First-principles data

Ge2 Pd1 Pt2 Si2 V1 (space group Pm, No. 6) / DFT-PBEsol / density ρ: 10.28 g/cc / average nearest-neighbor distance ⟨dNN⟩: 2.464 Å / lattice constant a: 5.623 Å / unit-cell parameter b: 3.421 Å / lattice constant c: 6.287 Å / conventional unit cell angle β: 90.31 °
Mg2HgSeTe2 (space group I-4m2) / DFT-PBEsol / density ρ: 5.179 g/cc / average nearest-neighbor distance ⟨dNN⟩: 2.697 Å / lattice constant a: 4.500 Å / lattice constant c: 18.47 Å / mean bond length between the Mg site and its 4 nearest neighbours: 2.691 Å
Pb2SnSe2Te (space group Immm) / DFT (r2SCAN) / density ρ: 7.448 g/cc / average nearest-neighbor distance ⟨dNN⟩: 3.074 Å / lattice constant a: 4.412 Å / unit-cell parameter b: 6.250 Å / lattice constant c: 13.24 Å / mean bond length between the Sn site and its 6 nearest neighbours: 3.072 Å
Sn4S5Se3 (space group Pm) / PBE+D3(BJ) / density ρ: 5.091 g/cc / average nearest-neighbor distance ⟨dNN⟩: 2.621 Å / lattice constant a: 6.456 Å / unit-cell parameter b: 3.734 Å / lattice constant c: 11.80 Å / conventional unit cell angle β: 90.25 °
rock-salt tungsten mononitride / DFT-PBE / density ρ: 15.88 g/cc / average nearest-neighbor distance ⟨dNN⟩: 2.179 Å / lattice constant a: 4.358 Å / minimum distance from W to any other atom: 2.179 Å; vs measured: a = 4.12 Å (cubic, powder X-ray diffraction); WN (hexagonal, P-6m2): density 15940 kg/m³
SnGe2S3 (space group P-3m1) / DFT-PBEsol / density ρ: 4.860 g/cc / average nearest-neighbor distance ⟨dNN⟩: 2.713 Å / lattice constant a: 3.863 Å / lattice constant c: 9.523 Å / mean bond length between the S site and its 6 nearest neighbours: 2.739 Å
Ge2 Ir3 Mo3 Si1 (space group P-6, No. 174) / DFT-PBEsol / density ρ: 13.12 g/cc / average nearest-neighbor distance ⟨dNN⟩: 2.441 Å / lattice constant a: 6.236 Å / lattice constant c: 3.901 Å / mean bond length between the Ir site and its 12 nearest neighbours: 2.746 Å
Al1 As5 Ga4 (space group I-4, No. 82) / DFT (r2SCAN) / density ρ: 4.960 g/cc / average nearest-neighbor distance ⟨dNN⟩: 2.454 Å / lattice constant a: 8.965 Å / lattice constant c: 5.669 Å / mean bond length between the Al site and its 4 nearest neighbours: 2.454 Å
Al1 O3 Sc1 (space group P3m1, No. 156) / PBE+D3(BJ) / density ρ: 3.574 g/cc / average nearest-neighbor distance ⟨dNN⟩: 1.881 Å / lattice constant a: 3.131 Å / lattice constant c: 6.563 Å / mean bond length between the Sc site and its 6 nearest neighbours: 2.113 Å; vs measured: Al1 O3 Sc1 (perovskite, Pnma): density 4.28 g/cm³
Al5 Co1 Cu1 (space group Cm, No. 8) / DFT-PBEsol / density ρ: 4.356 g/cc / average nearest-neighbor distance ⟨dNN⟩: 2.525 Å / lattice constant a: 8.784 Å / unit-cell parameter b: 2.790 Å / lattice constant c: 8.017 Å / conventional unit cell angle β: 92.54 °
CoPtSi2 (space group Pmn21) / DFT-PBE / density ρ: 9.483 g/cc / average nearest-neighbor distance ⟨dNN⟩: 2.341 Å / lattice constant a: 3.449 Å / unit-cell parameter b: 5.299 Å / lattice constant c: 5.945 Å / mean bond length between the Pt site and its 10 nearest neighbours: 2.598 Å
Cu3Co2Ni (space group P4/mmm) / DFT-PBE / density ρ: 8.873 g/cc / average nearest-neighbor distance ⟨dNN⟩: 2.481 Å / lattice constant a: 2.481 Å / lattice constant c: 11.16 Å / mean bond length between the Cu site and its 14 nearest neighbours: 2.671 Å
LaB6 (lanthanum hexaboride) (space group Pm-3m, No. 221), +0.75% uniaxial strain along [001] / DFT (r2SCAN) / density ρ: 4.694 g/cc / average nearest-neighbor distance ⟨dNN⟩: 1.863 Å / smallest first-neighbour distance of lanthanum: 3.052 Å / largest La–ligand distance in the first coordination shell: 3.061 Å / mean lateral strain ε_lat: -0.033 %; vs measured: unstrained LaB6 (Pm-3m): density 4.73 g/cm³
Fe2 Mn3 Ni3 (space group Pmmm, No. 47) / DFT-PBEsol (remark: doubtful) / density ρ: 8.751 g/cc / average nearest-neighbor distance ⟨dNN⟩: 2.466 Å / lattice constant a: 3.479 Å / unit-cell parameter b: 3.501 Å / lattice constant c: 7.051 Å / mean bond length between the Mn site and its 12 nearest neighbours: 2.475 Å
CaHCl (space group P4/nmm) / DFT-PBE / density ρ: 2.338 g/cc / average nearest-neighbor distance ⟨dNN⟩: 2.495 Å / lattice constant a: 3.739 Å / mean bond length between the Ca site and its 4 nearest neighbours: 2.297 Å; vs measured: density 2.45 g/cm³ (PbClF type, 298 K), a = 3.843, c = 6.847 Å (PbFCl type)
Au2 Cd1 Y1 (space group Fm-3m, No. 225) / DFT (r2SCAN) / density ρ: 11.88 g/cc / average nearest-neighbor distance ⟨dNN⟩: 3.001 Å / lattice constant a: 6.931 Å / mean bond length between the Cd site and its 8 nearest neighbours: 3.001 Å
Al1 Cu1 Sn1 (space group I4mm, No. 107) / DFT-PBEsol / density ρ: 6.565 g/cc / average nearest-neighbor distance ⟨dNN⟩: 2.682 Å / lattice constant a: 3.013 Å / lattice constant c: 11.66 Å / mean bond length between the Al site and its 13 nearest neighbours: 2.970 Å
Si4 Ta1 V1 (space group C222, No. 21) / DFT (LDA) / density ρ: 7.228 g/cc / average nearest-neighbor distance ⟨dNN⟩: 2.491 Å / lattice constant a: 4.630 Å / unit-cell parameter b: 8.010 Å / lattice constant c: 12.79 Å
InAl2NSb2 (space group I-4m2) / DFT-PBE / density ρ: 5.112 g/cc / average nearest-neighbor distance ⟨dNN⟩: 2.399 Å / lattice constant a: 3.983 Å / lattice constant c: 17.46 Å / mean bond length between the Sb site and its 4 nearest neighbours: 2.726 Å
Hf1 Mg7 (space group Fm-3m, No. 225) / DFT-PBE / density ρ: 3.215 g/cc / average nearest-neighbor distance ⟨dNN⟩: 3.169 Å / lattice constant a: 8.964 Å / mean bond length between the Hf site and its 12 nearest neighbours: 3.169 Å
MnFe2Ga (space group I4/mmm) / DFT-PBEsol / density ρ: 8.766 g/cc / average nearest-neighbor distance ⟨dNN⟩: 2.441 Å / lattice constant a: 3.987 Å / lattice constant c: 5.635 Å / mean bond length between the Ga site and its 8 nearest neighbours: 2.441 Å
BaZnF4 (barium zinc fluoride) (space group R-3m, No. 166) / DFT-PBEsol / density ρ: 5.172 g/cc / average nearest-neighbor distance ⟨dNN⟩: 2.224 Å / lattice constant a: 4.143 Å / lattice constant c: 18.06 Å / mean bond length between the Zn site and its 8 nearest neighbours: 2.314 Å
Ag3 Cu1 Ni2 Sn2 (space group Pm, No. 6) / DFT-PBEsol / density ρ: 9.993 g/cc / average nearest-neighbor distance ⟨dNN⟩: 2.671 Å / lattice constant a: 4.648 Å / unit-cell parameter b: 4.447 Å / lattice constant c: 5.965 Å / conventional unit cell angle β: 90.41 °
Co1 Pb5 Y1 (space group P4/mmm, No. 123) / DFT-PBE / density ρ: 10.43 g/cc / average nearest-neighbor distance ⟨dNN⟩: 3.036 Å / lattice constant a: 4.826 Å / lattice constant c: 8.090 Å / average distance from the Pb site to its first coordination shell: 3.207 Å
Ga1 Ge2 Sc1 Se5 (space group P3m1, No. 156) / rev-vdW-DF2 / density ρ: 5.307 g/cc / average nearest-neighbor distance ⟨dNN⟩: 2.676 Å / lattice constant a: 3.876 Å / lattice constant c: 15.75 Å / average distance from the Se site to its first coordination shell: 2.736 Å
Mo2 Ta1 (space group Fmmm, No. 69) / DFT-PBE / density ρ: 12.49 g/cc / average nearest-neighbor distance ⟨dNN⟩: 2.727 Å / lattice constant a: 3.205 Å / unit-cell parameter b: 4.596 Å / lattice constant c: 13.46 Å / mean bond length between the Ta site and its 8 nearest neighbours: 2.794 Å
Ge1 Si1 (space group P6_3/mmc, No. 194) / DFT-PBE / density ρ: 4.553 g/cc / average nearest-neighbor distance ⟨dNN⟩: 2.640 Å / lattice constant a: 3.787 Å / lattice constant c: 5.914 Å / minimum distance from Si to any other atom: 2.640 Å
Ba1 Fe2 Hf1 O6 (space group R32, No. 155) / DFT (r2SCAN) / density ρ: 7.203 g/cc / average nearest-neighbor distance ⟨dNN⟩: 2.025 Å / lattice constant a: 5.541 Å / lattice constant c: 13.62 Å / mean bond length between the Ba site and its 3 nearest neighbours: 2.520 Å
Ag2 Ba1 Nb1 Sb4 (space group P4mm, No. 99) / DFT (LDA) / density ρ: 8.015 g/cc / average nearest-neighbor distance ⟨dNN⟩: 2.903 Å / lattice constant a: 4.257 Å / lattice constant c: 10.66 Å / mean bond length between the Nb site and its 12 nearest neighbours: 3.119 Å
InSn2 (space group P2) / DFT-PBEsol / density ρ: 7.305 g/cc / average nearest-neighbor distance ⟨dNN⟩: 3.020 Å / lattice constant a: 3.116 Å / unit-cell parameter b: 25.13 Å / lattice constant c: 4.366 Å / conventional unit cell angle β: 110.5 °
Cu5 O4 Tl3 (space group Cm, No. 8) / DFT-PBEsol / density ρ: 8.199 g/cc / average nearest-neighbor distance ⟨dNN⟩: 1.965 Å / lattice constant a: 6.275 Å / unit-cell parameter b: 6.691 Å / lattice constant c: 9.800 Å / conventional unit cell angle β: 101.7 °
WRh3 (space group P63/mmc) / DFT-PBE / density ρ: 14.25 g/cc / average nearest-neighbor distance ⟨dNN⟩: 2.703 Å / lattice constant a: 5.505 Å / lattice constant c: 4.375 Å / mean bond length between the W site and its 12 nearest neighbours: 2.728 Å; vs measured: a = 5.453, c = 4.35 Å (ε', D019 Ni3Sn-type)